Compound & Case & Theory & Remark & Net Ru growth per cycle (300 °C) [atoms/nm²] & Net Ru growth per cycle (400 °C) [atoms/nm²] \\
\hline
thermal ALD of Ru on Ru(10-11) from Ru(2,3-dimethylbutadiene)(CO)3, followed by H2O & doses: 10 Pa for 2 s then 100 Pa for 10 s, with 5 s purges, dmbd: 2,3-dimethylbutadiene & a mean-field microkinetic model on rev-vdW-DF2 (worse than guessing on published processes) & this model missed its lab check; the precursor already loosens a ligand as it lands; the model has no sink for the precursor's carbon, so any that stays limits growth; self-limited growth & 2.8 & 4.1 \\